Calculated properties

Within r2SCAN ΔSCF, a Ti atom (bonded to 5 N at 2.08 to 2.15 Å and 1 O at 2.14 Å; bonded to the added O; 2.1 Å into the electrode from the electrode's outer plane against the amorphous SiO2) at O on N's site (4.2 Å into the electrode from the electrode's outer plane against the amorphous HfO2) in a stack of a-HfO2 and a-SiO2 between two TiN(001) electrodes (+1.7 O/nm²) (remark: atoms' shifts narrowly missed their lab check; one small model of the interface) is found to have a change in the same atom's Ti 2p binding energy on introducing the defect of -0.01 eV.
A titanium–oxygen divacancy (V_Ti–V_O) in rutile (titanium dioxide) (charge -2, atom: Ti with 5 O at 1.79 to 2.01 Å, 2.2 Å from the defect) was studied in r2SCAN ΔSCF (remark: such values missed their lab check, which had only other elements), where its Ti 2p core-level binding energy shift from the defect-free crystal equals -0.35 eV, its Ti 2p initial-state CLS vs. defect-free bulk equals -0.47 eV and its core-hole screening component of the titanium 2p XPS chemical shift vs. the defect-free crystal equals 0.12 eV.
A Mg atom occupying a Ti lattice site (Mg_Ti) in tetragonal STO (charge -2, atom: Ti with 6 O at 1.84 to 2.04 Å, 3.9 Å from the defect) was studied in r2SCAN ΔSCF (remark: such values missed their lab check, which had only other elements), where its Ti 2p core-level binding energy shift from the defect-free crystal equals -0.19 eV, its Ti 2p initial-state CLS vs. defect-free bulk equals -0.30 eV and its core-hole screening component of the titanium 2p XPS chemical shift vs. the defect-free crystal equals 0.11 eV.
A Ti atom (bonded to 5 N at 1.99 to 2.14 Å and 1 F at 2.16 Å; bonded to the added F; in the electrode's outer plane) at interstitial F (2.0 Å into the monoclinic HfO2(010) from the electrode's outer plane) in a stack of HfO2 (monoclinic, (010) orientation) between TiN(001) electrode layers was studied in r2SCAN ΔSCF (remark: atoms' shifts narrowly missed their lab check; one small model of the interface; the stack has a lower, rebuilt form; includes a wider rearrangement of the stack; atoms move off their sites), where its change in the same atom's Ti 2p binding energy on introducing the defect equals -0.07 eV.